[r2SCAN] Gd2GeO5 (P21/c): electron effective mass me* at 18° from the (001) normal = 0.55 m0, me*[010] = 0.62 m0, effective mass of electrons at an angle of 18° to the crystallographic a axis = 0.67 m0
[r2SCAN] Fe2MnGe (Fm-3m): average volume per atom = 12.1 Å^3/atom
[r2SCAN] La2Ni8P (Amm2): volume dependence of the magnetic moment, ∂ln m/∂ln V = 4.59, bulk modulus B = 141 GPa
[r2SCAN] silver copper tin fluoride AgCuSnF6 (P-31c, trigonal): DOS at the Fermi level (SOC included) = 0.30 per eV per atom
[r2SCAN] Nb-Co-Sn compound NbCoSn (F-43m, cubic): calculated minimum direct band gap = 1.53 eV, calculated Eg^SOC = 1.14 eV
[r2SCAN] Mn-Fe compound Mn3Fe (Immm, orthorhombic): formation energy per atom = 0.05 eV/atom
[r2SCAN] CoRhPd4 (C2/m): magnetic moment = 0.83 Bohr magnetons per atom
[r2SCAN] V-Co-Ga compound VCo5Ga2 (I4/mmm, tetragonal): unscreened Drude ħω_p = 3.38 eV, minimum unscreened plasma energy over polarizations = 2.44 eV, lowest plasmon frequency = 16.45 eV, absorptance averaged over the solar spectrum in the opaque limit = 41 %, visible transmittance T_vis at a film thickness of 10 nm = 15 %, hyperbolic spectral bandwidth Δ(ħω) = 0.00 eV